Computed values

Within r2SCAN, a (211)-oriented surface of Nb4Ge2C in Fd-3m, #227 is found to have a γ_surf of 2.1 J/m^2. A (001)-oriented surface of Cs2Te3 in Cmc21, #36 was studied in r2SCAN, where its γ_surf equals 0.1 J/m^2. Within r2SCAN, the (113) surface of Sc3ZnGa2 in Cmcm is found to have a γ_surf of 1.2 J/m^2. The (30-31) surface of SrPd2Ag3 in P6/mmm was studied in r2SCAN, where its γ_surf equals 1.0 J/m^2. A (111)-oriented surface of In3VO6 in Ia-3, #206 was studied in r2SCAN, where its γ_surf equals 1.0 J/m^2. A (311)-oriented surface of P4O6 in I-43m, #217 was studied in r2SCAN+rVV10 (remark: perhaps lowered by a distortion), where its γ_surf equals 0.1 J/m^2. Within r2SCAN+rVV10, a (20-1)-oriented surface of NaAu2Sb2 in C2/m, #12 is found to have a γ_surf of 0.4 J/m^2. Within r2SCAN, a (0001)-oriented surface of hexagonal GeO2 is found to have a γ_surf of 0.8 J/m^2. A (111)-oriented surface of TiMn15Ni16 in Fm-3m, #225 was studied in r2SCAN, where its γ_surf equals 2.2 J/m^2. The (011) surface of Cu5Au6 in Immm was studied in r2SCAN, where its γ_surf equals 1.1 J/m^2. A (0001)-oriented surface of Ni2Te4Br in R-3m, #166 (NM calculation) was studied in r2SCAN+rVV10, where its γ_surf equals 0.3 J/m^2. A (110)-oriented surface of AuIn3 in P42/n, #86 was studied in r2SCAN, where its γ_surf equals 0.4 J/m^2. The (113) surface of Pd5GaAs in P4/mmm was studied in r2SCAN, where its γ_surf equals 1.4 J/m^2. Within r2SCAN, a (201)-oriented surface of Nb6IrGa in Pm-3, #200 is found to have a γ_surf of 2.6 J/m^2. A (111)-oriented surface of D03 TaW3 was studied in r2SCAN+rVV10, where its γ_surf equals 4.2 J/m^2. The (01-15) surface of Zr8C5 in R-3m was studied in r2SCAN, where its γ_surf equals 2.2 J/m^2. Within r2SCAN, a (0001)-oriented surface of PrMg2Ni7Al2 in R-3m, #166 (NM calculation) is found to have a γ_surf of 1.6 J/m^2. Within r2SCAN, a (001)-oriented surface of Pt5GaP in P4/mmm, #123 is found to have a γ_surf of 1.4 J/m^2. Within r2SCAN, a (111)-oriented surface of ScNiB4 in Pbam, #55 (NM calculation) is found to have a γ_surf of 2.2 J/m^2. A (20-21)-oriented surface of Ni2HfSb in P63/mmc, #194 (NM calculation) was studied in r2SCAN (remark: perhaps lowered by a distortion), where its γ_surf equals 0.8 J/m^2. Within r2SCAN, the (102) surface of Ba6Si2O in P21/c is found to have a γ_surf of 0.4 J/m^2. A (11-2)-oriented surface of Sr2GaSnN in P21/m, #11 was studied in r2SCAN, where its γ_surf equals 0.6 J/m^2. The (110) surface of SrAg2Bi2 in P4/nmm was studied in r2SCAN+rVV10, where its γ_surf equals 0.7 J/m^2. The (101) surface of NiAl8Si7O28 in P1 was studied in r2SCAN (remark: may be polar), where its γ_surf equals 1.4 J/m^2.